compound  space group  system  functional  result
In₃RbO₅  Pnma  -  r²SCAN  depth of the self-trapped hole's level 1.88 eV; hole self-trapping energy 0.71 eV; depth of the level of a hole self-trapped on O 1.88 eV
fersmite (calcium metaniobate)  -  -  r²SCAN  electronic permittivity by r2SCAN 4.37
V₂Ca₃O₇  Cmc2₁  (100) face  HSE06, as a correction to r²SCAN  electron affinity by HSE06 1.78 eV; ionisation energy by HSE06 3.97 eV
TcRhAl2  Fm-3m  -  r²SCAN  bulk modulus 209 GPa